Compound; Space group; Method; Remark; Formation energy from the elements [eV atom⁻¹]; measured
ordered AlP0.4As0.2Sb0.4; Imm2, no. 44; optB86b-vdW; doubtful: it includes the strain energy of another functional's geometry; -0.38; -
PtSnNb2S8; Pm, no. 6; rVV10; -; -0.79; -
ordered Ta0.25Nb0.75S2; Imm2, no. 44; PET-OMat-S (machine-learned potential); doubtful: it includes the strain energy of another functional's geometry; -1.02; -
Sc2Nb3C4; C2/m, no. 12; HSE06; doubtful: it includes the strain energy of another functional's geometry; -0.79; -
Sc5O2; C2/c, no. 15; PBEsol; -; -1.74; -
SrAg2InGa; Imm2; r²SCAN+SOC; doubtful: it includes the strain energy of another functional's geometry; -0.34; -
CaTl2Br4; C2/m; LDA; doubtful: it includes the strain energy of another functional's geometry; -1.59; -
CuHgInTe3; Cm, no. 8; WC; doubtful: it includes the strain energy of another functional's geometry; -0.20; -
Rh2Al5; P6_3/mmc, no. 194; optB88-vdW; doubtful: it includes the strain energy of another functional's geometry; -0.75; -
Au3In3Sn; R-3, no. 148; HSE06; doubtful: it includes the strain energy of another functional's geometry; -0.11; -
Pt2Sn3; R-3c; mBEEF; doubtful: it includes the strain energy of another functional's geometry; -0.54; -
ordered ZnSi0.25Ge0.75O3; R3, no. 146; HSE06; -; -1.71; -
ordered SnCdSTe0.25Se0.75; Fmm2, no. 42; LDA; doubtful: it includes the strain energy of another functional's geometry; -0.52; -
HfZrTi2Fe4Ir4Ga4; I-42m; r²SCAN; -; -0.58; -
Rb2CdF4; I4/mmm, no. 139; r²SCAN; -; -2.77; -
barium titanate; C2/m, no. 12; r²SCAN+D3(BJ)-ATM; -; -3.32; BaTiO3 (P4mm): formation enthalpy = -1659.8 kJ/mol, or -3.4405 eV/atom (298 K)